Calculated properties

Formula	Space group	experimental value	Functional	Result
AgHg2GaS4	I-42m	-	DFT (r2SCAN)	density 6.19 g/cm³; energy above competing phases 18 meV/atom; cohesive energy 2.73 eV/atom
Ba3AsP2	P-62m	-	r2SCAN+rVV10	density 4.46 g/cm³; energy above competing phases 24 meV/atom; cohesive energy 4.06 eV/atom
Th3B2C3	P2/m	density 9.94 g/cm³ (from unit cell)	DFT (r2SCAN)	density 9.66 g/cm³; energy above competing phases 4 meV/atom; cohesive energy 7.17 eV/atom; states at Fermi level 0.30 per eV per atom
ZnIn2SnP4	I-4	-	DFT (r2SCAN)	density 4.62 g/cm³; energy above competing phases 3 meV/atom; cohesive energy 3.21 eV/atom
LaGeBO5 stillwellite	P31	-	DFT (r2SCAN)	density 5.15 g/cm³; energy above competing phases -5 meV/atom; cohesive energy 6.30 eV/atom
Ti3BiTe	P4/nmm	-	DFT (r2SCAN)	density 6.85 g/cm³; energy above competing phases 111 meV/atom; cohesive energy 4.10 eV/atom; states at Fermi level 0.69 per eV per atom
SrHg2In2	I4/mmm	-	r2SCAN+rVV10	density 8.98 g/cm³; energy above competing phases -10 meV/atom; cohesive energy 2.18 eV/atom; states at Fermi level 0.38 per eV per atom
BaHg2Bi	Pnma	-	DFT (r2SCAN)	density 9.33 g/cm³; energy above competing phases 113 meV/atom; cohesive energy 1.80 eV/atom; states at Fermi level 0.41 per eV per atom
monoclinic Y2O3	C2/m	density 5.41 g/cm³ (monoclinic, theoretical (X-ray) density); Y2O3 (Ia-3): cohesive energy 7.257 eV per atom (heats of formation)	DFT (r2SCAN)	density 5.45 g/cm³; energy above competing phases 34 meV/atom; cohesive energy 7.19 eV/atom
CaAl2P2	P63/mmc	-	DFT (r2SCAN)	density 2.43 g/cm³; energy above competing phases 26 meV/atom; cohesive energy 4.11 eV/atom
Fe3Co7	C2/m	-	r2SCAN+rVV10	density 8.66 g/cm³; energy above competing phases 17 meV/atom; cohesive energy 5.09 eV/atom; states at Fermi level 0.70 per eV per atom
BiTeI	P3m1	density 6.91 g/cm³ (experimental density)	r2SCAN+rVV10	density 6.68 g/cm³; energy above competing phases -31 meV/atom; cohesive energy 2.58 eV/atom
NiHf2N2	P-3m1	-	DFT (r2SCAN)	density 10.40 g/cm³; energy above competing phases 547 meV/atom; cohesive energy 6.45 eV/atom; states at Fermi level 0.30 per eV per atom
Y11Ta5O28	C2/m	-	DFT (r2SCAN)	density 6.81 g/cm³; energy above competing phases 28 meV/atom; cohesive energy 7.37 eV/atom
Li5TaO5	C2/m	-	DFT (r2SCAN)	density 4.61 g/cm³; energy above competing phases 4 meV/atom; cohesive energy 5.26 eV/atom
TmCuO2	R-3m	-	hybrid DFT (HSE06)	density 7.49 g/cm³; energy above competing phases -10 meV/atom